At the PET-OMAD-S (machine-learned potential) level, a neutral oxygen-site vacancy (V_O) in rutile SnO2 in P42/mnm (24-atom cell, Sn-rich) shows an E_form of 1.63 eV.

According to PBE, a neutral Ge-on-Zr antisite (8-fold site) in Zr3GeO8 in I-42m (24-atom cell, from the pure elements) has an E_form of 8.20 eV.

According to PBE, a neutral carbon-site vacancy (V_C) in trigonal MoNbCN in P3m1 (36-atom cell, from the pure elements) (remark: doubtful: it includes the strain energy of another functional's geometry) has an E_form of 0.80 eV.

According to r2SCAN+D4, a neutral N vacancy in Al3NO3 in R-3m (56-atom cell, from the pure elements) (remark: doubtful: it includes the strain energy of another functional's geometry) has an E_form of 6.85 eV.

At the r2SCAN level, a neutral silicon antisite on the ruthenium site (Si_Ru) (site 1 of 4) in monoclinic NiRuSi in Pm (24-atom cell, from the pure elements) (remark: doubtful: it includes the strain energy of another functional's geometry) shows an E_form of 0.52 eV.

At the SevenNet-0 (machine-learned potential) level, a neutral native cadmium interstitial (Cd_i) in trigonal Cd3SSeTe in P3m1 (24-atom cell, from the pure elements) shows an E_form of 0.92 eV.

According to PBE, a neutral gallium-site vacancy (V_Ga) (site 2 of 3) in trigonal GaInP2 in P3m1 (36-atom cell, from the pure elements) (remark: doubtful) has an E_form of 4.23 eV.

At the PBEsol level, neutral interstitial fluorine (F_i) in rhombohedral HgCdS2 in R3m (28-atom cell, from the pure elements) (remark: doubtful) shows an E_form of -1.49 eV.

According to RPBE, a neutral silicon-site vacancy (V_Si) in hexagonal Ge3Si3N8 in P-6 (28-atom cell, from the pure elements) (remark: doubtful: it includes the strain energy of another functional's geometry) has an E_form of 10.59 eV.

According to r2SCAN, a neutral Cu vacancy (10-fold site) in Ir2AgCu2Al5 in Cm (30-atom cell, from the pure elements) (remark: doubtful: it includes the strain energy of another functional's geometry) has an E_form of 1.24 eV.

At the PBEsol level, a neutral manganese antisite on the nickel site (Mn_Ni) in cubic AlMn3Ni4 in Im-3m (32-atom cell, from the pure elements) (remark: doubtful) shows an E_form of 0.52 eV.

According to rev-vdW-DF2, a neutral cadmium antisite on the zinc site (Cd_Zn) in rhombohedral CdZn3Cl8 in R-3m (24-atom cell, from the pure elements) has an E_form of 0.13 eV.